Simulation summary

Pd4Au3Al (I4/mmm), (100) surface, 4.1 Å film
functional: HSE06 hybrid DFT
remark: doubtful: it includes the strain energy of another functional's geometry
surface energy: 1.23 J/m2

LaRhGe (#109), (100) slab, 8.7 Å film
functional: r2SCAN meta-GGA
surface energy: 1.19 J/m2

Ti6AuAs2 (#189), (10-10) slab, 18.2 Å film
functional: r²SCAN+D3(BJ)-ATM+SOC
remark: doubtful: it includes the strain energy of another functional's geometry
surface energy: 2.20 J/m2

MgAg2SiS4 (#121), (100) slab, 13.7 Å film
functional: DFT-LDA
remark: doubtful: it includes the strain energy of another functional's geometry
surface energy: 0.95 J/m2

TiW2AgAl5 (#42), (010) slab, 13.5 Å film
functional: WC
remark: doubtful: it includes the strain energy of another functional's geometry
surface energy: 1.88 J/m2

Ni3Te2Se4 (#12), (110) slab, 7.2 Å film
functional: r2SCAN meta-GGA
surface energy: 0.71 J/m2

Ba2NF (R-3m), (10-10) surface, 5.7 Å film
functional: DFT (PBEsol)
surface energy: 0.56 J/m2

TaMo (#12), (010) slab, 4.5 Å film
functional: EAM (force field)
surface energy: 2.13 J/m2

Ti2VGe6 (#21), (001) slab, 6.7 Å film
functional: WC
remark: doubtful: it includes the strain energy of another functional's geometry
surface energy: 1.69 J/m2

Sr2Ni2As2N (#12), (010) slab, 7.9 Å film
functional: r2SCAN meta-GGA
surface energy: 1.00 J/m2

BaMo3Se3 (#176), (10-10) slab, 7.7 Å film
functional: optB86b-vdW
remark: doubtful: it includes the strain energy of another functional's geometry
surface energy: 0.52 J/m2

AuAg3 (#12), (010) slab, 5.7 Å film
functional: HSE06 hybrid DFT
remark: doubtful: it includes the strain energy of another functional's geometry
surface energy: 0.95 J/m2

MgGa5 (#12), (010) slab, 8.0 Å film
functional: DFT-LDA
remark: doubtful: it includes the strain energy of another functional's geometry
surface energy: 0.85 J/m2

Mg4ZrAg5 (P4/mmm), (110) surface, 6.8 Å film
functional: mBEEF
remark: doubtful: it includes the strain energy of another functional's geometry
surface energy: 0.99 J/m2

CdSn4Te5 (#139), (110) slab, 9.4 Å film
functional: BEEF-vdW
remark: doubtful: it includes the strain energy of another functional's geometry
surface energy: 0.26 J/m2

HfNi2Si2 (P4/nmm), (100) surface, 7.4 Å film
functional: r2SCAN meta-GGA
surface energy: 2.17 J/m2

L12 Pd3Ag, (311) slab, 10.6 Å film
functional: DFT (PBEsol)
surface energy: 1.79 J/m2

In3BAs2Sb2 (#8), (010) slab, 10.5 Å film
functional: r2SCAN meta-GGA
surface energy: 0.44 J/m2

Mg2HgZnS4 (I-42m), (100) surface, 8.5 Å film
functional: WC
remark: doubtful: it includes the strain energy of another functional's geometry
surface energy: 1.26 J/m2

Y2Ni2Te (#187), (11-20) slab, 8.0 Å film
functional: r²SCAN+rVV10
surface energy: 1.35 J/m2

MnFe2Ni (#99), (110) slab, 5.2 Å film
functional: PET-OMat-S (machine-learned potential)
surface energy: 2.40 J/m2

BaB6 (barium hexaboride) (#221), (110) slab, 15.0 Å film
functional: vdW-DF3-opt1
remark: doubtful: it includes the strain energy of another functional's geometry
surface energy: 2.90 J/m2

AuCu5 (#189), (10-10) slab, 15.6 Å film
functional: WC
remark: doubtful: it includes the strain energy of another functional's geometry
surface energy: 1.64 J/m2

Hf3In4 (#127), (110) slab, 14.3 Å film
functional: DFT-LDA
remark: doubtful: it includes the strain energy of another functional's geometry
surface energy: 1.27 J/m2

Li3CuCl4 (R3m), (11-20) surface, 9.5 Å film
functional: HISS
remark: doubtful: it includes the strain energy of another functional's geometry
surface energy: 0.21 J/m2

ScCo6Ge6 (P6/mmm), (10-11) surface, 11.3 Å film
functional: r2SCAN meta-GGA
surface energy: 1.70 J/m2

ScZr4Ru5 (#123), (110) slab, 9.1 Å film
functional: HSE06 hybrid DFT
remark: doubtful: it includes the strain energy of another functional's geometry
surface energy: 2.54 J/m2

D022-TiNi3, (100) slab, 7.1 Å film
functional: MACE-MPA-0 (machine-learned potential)
surface energy: 2.34 J/m2

FeCo3Ge (#63), (001) slab, 7.9 Å film
functional: r2SCAN meta-GGA
surface energy: 2.01 J/m2

YAu4 (#12), (100) slab, 10.0 Å film
functional: HISS
remark: doubtful: it includes the strain energy of another functional's geometry
surface energy: 1.39 J/m2

PtCu2Al (#216), (110) slab, 8.4 Å film
functional: DFT (PBEsol)
surface energy: 1.60 J/m2

SrSnF6 (#225), (001) slab, 8.7 Å film
functional: PBEsol+D3(BJ)
surface energy: 0.35 J/m2